Simulation summary

With r2SCAN+rVV10, we obtain for Ag2Br6Ti (R3, #146) a magnetization M of 0.00 μ_B/atom.